DFT results

GW (G0W0 from PBE) predicts that Sc₆TeO₁₂ (No. 148) has a calculated energy band gap of 5.81 eV.

In experiments on unstrained Ta2O5 (phase not stated), the band gap is 4.0 eV. DD-r2SCANH gives the tantalum oxide Ta₂O₅ (No. 12) (under uniaxial strain of +2.4% in the [100] direction) a calculated energy band gap of 5.81 eV.

DFT-HSE06 predicts that Zn₂Cd₅S₆Se (No. 160) has a calculated energy band gap of 2.17 eV.

r2SCAN+D3(BJ) gives LaHAt₂ (No. 160) a calculated energy band gap of 3.08 eV.